DFT results

The reaction SiHCl3(g) → SiHCl2* + Cl* (dissociative adsorption) at the two atoms of one dimer (bare Si and bare Si) on otherwise H-terminated 3C-SiC(001)-(2×1) surface (1.52 nm² cell) was studied in HSE06-D3(BJ)//r2SCAN+rVV10 (remark: r2SCAN+rVV10 missed its lab check on barriers), where its Ea from the adsorbed state equals -0.01 eV, its relative energy of the transition state (zero = separated reactants) equals -0.77 eV, its backward reaction barrier equals 2.61 eV and its ΔE‡_overall, largest rise from any state to a subsequent one equals 0.00 eV.

Within r2SCAN on r2SCAN+rVV10 geometries, the reaction Ge-Ge + H2 → Ge-H + H-Ge of one molecule with one Ge-Ge bond in vitreous GeSe (at one 2.7 Å bond picked for a low transition state, with the attacked Ge bonded to 3 Se and 1 Ge, and the leaving Ge to 2 Se and 2 Ge at angles of 101°, 113° and 127° to the bond) (remark: not checked against measurements; a learned potential made the glass; other bonds change too) is found to have an insertion energy of the intact molecule from the gas phase to a site beside the bond in the empty glass of 0.54 eV.

Within rev-vdW-DF2//r2SCAN+rVV10, the etch step *ZrBr + HBr(g) → *ZrBr-Br + H (on 1 O), where Br is shared with Zr (HBr splitting its H-Br bond; once the site has reacted with 1 HBr) on uncovered monoclinic ZrO2 (-111) (1.33 nm² cell) (remark: not checked against measurements; other bonds change too; the product isn't quite the equation's) is found to have a product energy with respect to the separated reactants of -0.91 eV.

Within HSE06 on r2SCAN+rVV10 geometries, a Pca2_1 HfO2 (101) slab in vacuum (8 cation layers) (polar axis c, with 1 × (Cl⁻ added on the positive face and H⁺ added on the negative face) per 36 Å² cell) (remark: not checked against measurements; the bare film is only metastable) is found to have a ΔE_rxn per pair of charges added to the faces (clean-slab reference, HCl consumed, exothermic if negative) of -3.545 eV.